Simulation summary

## crystalline CuW/amorphous ZrO$_{2}$ gate stack, interfacial oxygen 4.5 nm⁻²
r2SCAN with HSE06 band edges results
remark: a learned potential made the glass; doubtful
barrier height Φ$_{Bp}$: 3.465 eV

## crystalline Mo$_{3}$TiN$_{4}$/amorphous Al$_{2}$O$_{3}$ gate stack, interfacial oxygen 4.5 nm⁻²
r2SCAN with HSE06 band edges results
remark: a learned potential made the glass; doubtful
barrier height Φ$_{Bp}$: 3.019 eV

## crystalline PtW on amorphous HfO2 with 7 O/nm² between them
r2SCAN with HSE06 band edges results
remark: a learned potential made the glass; doubtful
barrier height Φ$_{Bp}$: 2.458 eV

## crystalline HfWC$_{2}$/amorphous ZrO$_{2}$ gate stack, interfacial oxygen 7 nm⁻²
r2SCAN with HSE06 band edges results
remark: a learned potential made the glass; doubtful
barrier height Φ$_{Bp}$: 3.966 eV

## Si(001) with an epitaxial BaO overlayer, with 6 added O atoms
r2SCAN with HSE06 band edges results
remark: this method failed its lab check
hole barrier height: 1.24 eV
internal photoemission barrier: 1.90 eV

## GaN with an amorphous Ga$_{0.6}$Ta$_{0.4}$O$_{1.16}$N$_{0.5}$ overlayer
r2SCAN with hybrid band edges results
remark: a learned potential made the glass
hole barrier height: 0.234 eV

## W$_{3}$Ru/amorphous SiO$_{2}$ gate stack
r2SCAN with HSE06 band edges results
remark: a learned potential made the glass; doubtful
barrier height Φ$_{Bp}$: 4.987 eV

## crystalline Ru$_{3}$Ir/amorphous HfO$_{2}$ gate stack, interfacial oxygen 2 nm⁻²
r2SCAN with HSE06 band edges results
remark: a learned potential made the glass; doubtful
barrier height Φ$_{Bp}$: 2.995 eV

## crystalline HfMoC$_{2}$/amorphous HfO$_{2}$ gate stack
r2SCAN with HSE06 band edges results
remark: a learned potential made the glass; doubtful
barrier height Φ$_{Bp}$: 3.832 eV

## crystalline Rh$_{3}$Ir/amorphous HfO$_{2}$ gate stack, interfacial oxygen 7 nm⁻²
r2SCAN with HSE06 band edges results
remark: a learned potential made the glass; doubtful
barrier height Φ$_{Bp}$: 1.916 eV

## crystalline AlW/amorphous HfO$_{2}$ gate stack, interfacial oxygen 2 nm⁻²
r2SCAN with HSE06 band edges results
remark: a learned potential made the glass; doubtful
barrier height Φ$_{Bp}$: 4.137 eV

## crystalline Cu$_{3}$Ta/amorphous Al$_{2}$O$_{3}$ gate stack
r2SCAN with HSE06 band edges results
remark: a learned potential made the glass; doubtful
barrier height Φ$_{Bp}$: 4.235 eV

## 4H-SiC with an amorphous Hf$_{0.9}$P$_{0.1}$O$_{2.05}$ overlayer
r2SCAN with hybrid band edges results
remark: a learned potential made the glass
hole barrier height: 2.187 eV

## GaN with an amorphous Sr$_{2}$Tb$_{2}$O$_{5}$ overlayer
r2SCAN with hybrid band edges results
remark: a learned potential made the glass; 4f levels left out
hole barrier height: 0.488 eV

## largely disordered Sc$_{3}$Os/amorphous ZrO$_{2}$ gate stack, interfacial oxygen 4.5 nm⁻²
r2SCAN with HSE06 band edges results
remark: a learned potential made the glass; doubtful
barrier height Φ$_{Bp}$: 4.437 eV

## crystalline Mo$_{3}$AlN$_{4}$/amorphous ZrO$_{2}$ gate stack, interfacial oxygen 4.5 nm⁻²
r2SCAN with HSE06 band edges results
remark: a learned potential made the glass; doubtful
barrier height Φ$_{Bp}$: 3.139 eV

## amorphous La0.7Si0.3O1.65 on GaN
r2SCAN with hybrid band edges results
remark: a learned potential made the glass
hole barrier height: 0.392 eV

## amorphous Nb0.8Si0.2O1.75N0.44 on 4H-SiC
r2SCAN with hybrid band edges results
remark: a learned potential made the glass
hole barrier height: 1.172 eV

## amorphous Al0.8Nb0.2O1.7 on GaN
r2SCAN with hybrid band edges results
remark: a learned potential made the glass
hole barrier height: 1.411 eV

## amorphous Si0.9Pr0.1O1.95 on GaN
r2SCAN with hybrid band edges results
remark: a learned potential made the glass; 4f levels left out
hole barrier height: 2.134 eV

## amorphous Zr0.8La0.2O1.38N0.35 on GaN
r2SCAN with hybrid band edges results
remark: a learned potential made the glass
hole barrier height: -0.075 eV

## ML BiOCl in contact with IrO$_{2}$(110)
r2SCAN+rVV10 with HSE06 band edges results
remark: the sheet didn't stay whole; this method failed a lab check: a barrier's change between two contacts, against spectra
barrier height Φ$_{Bp}$: 3.23 eV

## 4H-SiC with an amorphous Zr$_{0.9}$Sn$_{0.1}$O$_{2}$ overlayer
r2SCAN with hybrid band edges results
remark: a learned potential made the glass
hole barrier height: 1.714 eV

## crystalline Nb$_{3}$MoC$_{4}$/amorphous ZrO$_{2}$ gate stack, interfacial oxygen 4.5 nm⁻²
r2SCAN with HSE06 band edges results
remark: a learned potential made the glass; doubtful
barrier height Φ$_{Bp}$: 3.888 eV